[r²SCAN+rVV10] Sr₂Ag₂USe₅ (C2/m): size of the spin moment per uranium atom with spin-orbit interaction included = 1.91 μ_B